DFT results

At the DFT-PBE level, Cu3Ru (P4/mmm) (strained +1.5% in shear between [110] and [001]) shows a calculated band gap of 0.00 eV.